DFT results

tetragonal ordered CaS0.75Se0.25 (P4/mmm, tetragonal) was studied in DFT-PBEsol, where its volume equals 23 Å³/atom.
BaAgSiGe2 (I4mm) was studied in DFT (LDA), where its volume equals 21 Å³/atom.
SrRhSn (P4/nmm) was studied in SevenNet-l3i5 (machine-learned potential), where its volume equals 27 Å³/atom.
monoclinic GaSc2AlN4 (Cm, monoclinic) was studied in DFT-PBEsol, where its volume equals 10 Å³/atom.
tetragonal Ba2CaScSb2 (P-4m2, tetragonal) was studied in r²SCAN+SOC, where its volume equals 35 Å³/atom.
Mg2RhAl3 (P63/mmc) was studied in DFT-PBEsol, where its volume equals 17 Å³/atom.
Within DFT-HSE06, rhombohedral SrRuZnH6 (R3m, rhombohedral) is found to have a volume of 11 Å³/atom.
Within DFT-PBEsol, triclinic Cd2Mg3ZnSe6 (P1, triclinic) is found to have a volume of 26 Å³/atom.
Ti3C2N (P-3m1) (+0.8% uniaxial strain along [1-100]) was studied in GFN1-xTB (tight binding), where its volume equals 10 Å³/atom.
Within DFT-r2SCAN, hexagonal Cd2HgS3 (P63mc, hexagonal) is found to have a volume of 26 Å³/atom.
Within DFT-HSE06, orthorhombic BaSrCa2S4 (Cmmm, orthorhombic) is found to have a volume of 27 Å³/atom.
tetragonal Cu2GaAsSe4 (I-42m, tetragonal) was studied in mBEEF, where its volume equals 23 Å³/atom.
W2NiB2 (Immm) was studied in PET-OMAD-S (machine-learned potential), where its volume equals 10 Å³/atom.
SnGe4 (R3m) (at 1.5 GPa) was studied in DFT-r2SCAN, where its volume equals 25 Å³/atom.
CuAlSeTe (Cc) was studied in DFT-HSE06, where its volume equals 25 Å³/atom.
cubic Cr3PtN (Pm-3m, cubic) was studied in MS-B86bl (remark: not the ground state; doubtful), where its volume equals 11 Å³/atom.
tetragonal Ga2AlN3 (I-4m2, tetragonal) (-0.75% biaxial strain in the (110) plane) was studied in mBEEF, where its volume equals 11 Å³/atom.
cubic TaMnIrAl (F-43m, cubic) was studied in DFT-HSE06, where its volume equals 14 Å³/atom.
tetragonal AgPtCu (P4/nmm, tetragonal) was studied in r²SCAN-L, where its volume equals 15 Å³/atom.
tetragonal Ir4Co (I4/m, tetragonal) was studied in DFT-r2SCAN, where its volume equals 14 Å³/atom.
Mn2Al (I4/mcm) was studied in mBEEF (remark: not the ground state; doubtful), where its volume equals 12 Å³/atom.
Within DFT-PBEsol, trigonal AlY2LuO6 (P3m1, trigonal) is found to have a volume of 12 Å³/atom.
Within HSE12s, Ir3PtAl4 (Pmmm) is found to have a volume of 14 Å³/atom.
tetragonal K2TeBr4 (I4/mmm, tetragonal) was studied in DFT-PBEsol, where its volume equals 35 Å³/atom.